We ran CCSD(T) with measured sublimation enthalpies on the reaction MoCl4(g) + 4 SiH(CH3)3(g) → Mo(s) + 4 SiCl(CH3)3(g) + 2 H2(g) and found that its 298 K reaction enthalpy is -4.77 eV. We ran ωB97M-V with measured sublimation enthalpies on the reaction Ru(acac)3(g) + 19/2 O3(g) → Ru(s) + 9 CO2(g) + 6 CO(g) + 21/2 H2O(g) (acac: acetylacetonate) (remark: this method missed its lab check) and found that its 298 K reaction enthalpy is -75.37 eV.